First-principles data

Compound, Case, Method, Remark, Isotropic hyperfine coupling a_iso of gallium-69 [MHz], "Principal hyperfine parameter A_ii(⁶⁹Ga), smallest by absolute value [MHz]", Principal ⁶⁹Ga HFCC (middle in magnitude) [MHz], Principal ⁶⁹Ga hyperfine coupling constant of largest magnitude [MHz]
amorphous In-Ga oxide (In:Ga = 1:1), "Ga atom (neighbours O at 1.84, 1.90 and 1.91 Å; nearest metal In at 3.06 Å; 2.83 Å from the defect) with the most spin in its sphere at an O vacancy holding one H (charge 0; as H on metal; the missing O was bonded to 1 In and 2 Ga; nearest metals Ga at 1.8 Å, In at 2.1 Å, Ga at 2.8 Å, In at 3.5 Å and Ga at 3.7 Å)", HSE06 on r2SCAN geometries, not checked against measurements; a learned potential made the glass; it may ionize in a larger cell; this method's Ga and In couplings were 30 to 70% too small in two measured radicals; the isotropic part lacks core polarization; this form is never the stable one in HSE06, 3627, 3545, 3548, 3789